Computed values

NaBaScSi2O7 (P21/m) by r2SCAN meta-GGA => formation energy relative to the convex hull 0.0 meV/atom, cohesive energy 6.23 eV/atom, mass per unit volume 3.87 g/cc